Compound	Symmetry	Functional	C44 [GPa]	Poisson's ratio (Voigt–Reuss–Hill average)
Ca3Mg4Sc	P4/mmm	PET-OMAD-S (machine-learned potential)	29.05	0.271